LDA (VWN) run on PbS2 (lead disulfide) in R-3m finished: N(E) within ~0.2 eV of EF = 0.517 states/eV per atom
HSE06 run on LaPtGe3 in I4mm, +3% uniaxial strain along [001] finished: N(E) within ~0.2 eV of EF = 0.185 states/eV per atom, elastic strain energy = 6.494 meV per atom, axial stress under uniaxial loading (tensile positive) = 3.460 GPa